Computed values

When an In atom (neighbours O at 2.07, 2.15, 2.19, 2.29 and 2.42 Å; H at 1.91 Å; nearest metal In at 3.22 Å; 1.91 Å from the defect) at an O vacancy holding one H (charge -1; as H on metal; the missing O was bonded to 3 In; nearest metals In at 1.8 Å, In at 2.1 Å, In at 2.4 Å, In at 3.4 Å and In at 3.6 Å) in amorphous In-Zn oxide (In:Zn = 5:1) is calculated with LAK on r2SCAN geometries (remark: such values missed their lab check, which had only other elements; a learned potential made the glass; it may ionize in a larger cell; metals trap two of the electrons, and in HSE06 such forms are almost never as stable as charge +1), the nuclear quadrupole interaction constant C_Q(¹¹⁵In) is 235 MHz and the electric-field-gradient (EFG) asymmetry η is 0.75.